| crystal | symmetry | method | electronic dielectric permittivity εel (r2SCAN meta-GGA) |
|---|---|---|---|
| ScCu2YS4 | Pm | DFT-r2SCAN | 8.50 |